Calculated properties

We ran LAK on r²SCAN geometries on 4H-SiC (P63mc) doped with 7.6×10²⁰ cm⁻³ Ti (1.56% of the Si sublattice) (charge-neutral periodic doping, quasicubic site bonded to 4 carbon atoms, cell fixed to the undoped r2SCAN lattice, dopant site symmetry 3m, no spin-orbit interaction) (remark: not checked against measurements; another form is close in energy, and other methods may prefer it) and found that its average position of the lowest Ti d state in the conduction band above E_VBM is 3.16 eV, its bottom edge of the lowest conduction-band Ti d level, measured from the VBM is 2.97 eV, its top of the lowest Ti d-state band in the conduction band, VBM-referenced is 3.54 eV, its percent occupancy of the lowest Ti d resonant level in the conduction band is 0.0 % and its percentage of the lowest Ti d level in the conduction band residing on Ti is 66 %.